Computed values

| Formula | System | Functional | Remark | Result |
|---|---|---|---|---|
| aqueous-phase H<sub>3</sub>O⁺-promoted hydrolysis of the Si–O linkage in Si(CH<sub>3</sub>)<sub>3</sub>-OSi(CH<sub>3</sub>)<sub>3</sub> | with 3 extra water molecules treated explicitly, 1 mol L⁻¹ etchant, direct pathway involving no adduct | r2SCAN-D4/SMD//B3LYP-D4 | this method missed its lab check; probably too high, as the hydronium must stay beside the bond | Gibbs energy change ΔG for forming the prereaction complex from the separated reactants at 25 °C 25.7 kJ/mol; Gibbs energy ΔG of the post-reactive complex relative to the reactants at infinite separation (25 °C) 41.0 kJ/mol |
| rupture of the Si–O bond of Si(NHSiH<sub>3</sub>)(OSiH<sub>3</sub>)(OH)-OSiH<sub>3</sub> (a model cluster for silicon oxynitride) by a water molecule with the aid of H<sub>3</sub>PO<sub>4</sub> in aqueous solution | 3 extra explicit H2O, [etchant] = 1 M, associative pathway | r2SCAN-D4/SMD//B3LYP-D4 | this method missed its lab check | Gibbs energy change ΔG for forming the prereaction complex from the separated reactants at 25 °C 26.8 kJ/mol; ΔG of TS1 for Si-O bond formation at 25 °C with respect to the separate reactants 58.1 kJ/mol; relative Gibbs energy of intermediate 1 (adduct, 25 °C, separated reactants = 0) 46.2 kJ/mol; Gibbs energy ΔG at 25 °C of transition state 2 (2 hydrogen transfers) referenced to infinitely separated reactants 40.9 kJ/mol; Gibbs free energy of the second intermediate (adduct) relative to the separated reactants at 25 °C 28.5 kJ/mol; Gibbs free energy of TS3 (2 H transfers) relative to the separated reactants at 25 °C 69.8 kJ/mol |
| aqueous acid attack by H<sub>3</sub>O⁺ on cluster-modeled Sc<sub>2</sub>O<sub>3</sub> (ScF<sub>2</sub>(H<sub>2</sub>O)-OSc(OH)<sub>2</sub>(H<sub>2</sub>O)) with hydrolytic Sc-O bond rupture | 1 M etchant, +3 explicit H2O, hydrolytic cleavage | ωB97M-V/C-PCM//B3LYP-D4 | this method missed its lab check; includes the metal's uptake of water; the metal may hold too few waters; forms with a further bridge, which can be much lower, were left out | Gibbs energy change ΔG for forming the prereaction complex from the separated reactants at 25 °C -134.5 kJ/mol; Gibbs free energy of activation for Sc–O bond cleavage at 25 °C relative to the separated reactants -65.5 kJ/mol; Gibbs energy ΔG of the post-reactive complex relative to the reactants at infinite separation (25 °C) -126.8 kJ/mol |
| aqueous cleavage of the Si-O bond of Si(OCH3)2(CH2OC(O)(CH2CH2CH3))-OCH3 by OH⁻ | 3 extra explicit H2O, [etchant] = 1 M, associative pathway | ωB97M-V/C-PCM//B3LYP-D4 | this method missed its lab check | Gibbs energy change ΔG for forming the prereaction complex from the separated reactants at 25 °C 37.7 kJ/mol; ΔG<sub>TS1</sub> referenced to the separate reactants (Si–O bond making and H transfer, T = 25 °C) 60.8 kJ/mol; Gibbs free energy change for forming the intermediate adduct from the separated reactants at 25 °C 12.8 kJ/mol; relative Gibbs energy of TS2 (Si-O cleavage and H transfer, 25 °C, separated reactants = 0) 36.2 kJ/mol; Gibbs energy ΔG of the post-reactive complex relative to the reactants at infinite separation (25 °C) -16.7 kJ/mol |